Simulation summary

Calculations on a Ga atom (bonded to 5 O; 3.68 Å from the defect) at an O vacancy (charge +2; the missing O was bonded to 2 In and 1 Zn; nearest metals Zn at 2.1 Å, In at 2.2 Å, In at 2.4 Å, Ga at 3.1 Å and Ga at 3.4 Å) in amorphous InGaZnO4 with LAK on r2SCAN geometries (remark: such values missed their lab check; a learned potential made the glass) yield a C_Q(⁷¹Ga) of 15.8 MHz.